First-principles data

PBEsol run on MnCuCo4Sn2 (space group P4/mmm), (2,2) superlattice (remark: doubtful) finished: c = 13.29 Å